triclinic Rb2TeSeS4 [#1] | DFT-PBEsol | CBM effective mass: 0.87 m_0
cubic ZnMgC [#216], 1 + 1 superlattice | DFT-PBEsol (remark: doubtful) | CBM effective mass: 0.08 m_0
trigonal Cu2Na2BrClI2 [#156], 1 + 1 superlattice | hybrid DFT (HSE06) | CBM effective mass: 0.28 m_0
Rb2ZrI6 [Fm-3m] | hybrid DFT (HSE06) (remark: doubtful) | CBM effective mass: 1.15 m_0